When the band of the C-H stretch of CH2 bonded to C and N (the lower in wavenumber of 2 such; one mode per cell) at the reacting site after the step O-H* + Hf(NEtMe)4 → O-Hf(NEtMe)3* + HNEtMe on hydroxylated α-cristobalite SiO2(101) (single silanols, 4.9 OH/nm²) (A_cell = 1.6 nm²) is calculated with r²SCAN+rVV10 (remark: not checked against measurements; the product may have lower forms), the infrared intensity (per cell, field normal to the surface) is 1.5 km/mol. We ran DFT-PBEsol on the band of the wag of SiH2 bonded to two Ge (one mode per cell) at the reacting site after the step SiH2(g) → SiH2* (at the two atoms of one dimer (bare Ge and bare Ge)) on bare Si(001) slab with the (2×1) reconstruction (A_cell = 2.4 nm²) (remark: not checked against measurements; the product may have lower forms; rough, from few k-points) and found that its infrared intensity (per cell, summed over both in-plane directions) is 31 km/mol. We ran DFT-PBEsol on the band of the bend of CH bonded to two C and Hf (mixed with the C-C stretch of CH bonded to two C and Hf; the 2nd highest in wavenumber of 5 such; 2 modes per cell) at the reacting site after the step N-H* + HfCp(NMe2)3 → N-Hf(C5H5)(NMe2)2* + HNMe2 on β-phase Si3N4 (0001) surface with areal densities of 6.0 NH2/nm² and 6.0 NH/nm² (A_cell = 1.5 nm²) (remark: not checked against measurements; the product may have lower forms; rough, from few k-points) and found that its infrared intensity (per cell, summed over both in-plane directions) is 6.3 km/mol. When the band of the N-C stretch of CH3 bonded to N (mixed with the skeletal bend at Hf bonded to three N and O; N-C stretch of CH2 bonded to C and N; the higher in wavenumber of 2 such; 3 modes per cell) at the reacting site after the step O-H* + Hf(NEtMe)4 → O-Hf(NEtMe)3* + HNEtMe on Ge(100)-2×1 saturated with one OH and one H per dimer (OH groups aligned on one side of the row) (A_cell = 1.3 nm²) is calculated with DFT-PBEsol (remark: not checked against measurements; the product may have lower forms; rough, from few k-points), the infrared intensity (per cell, summed over both in-plane directions) is 140 km/mol.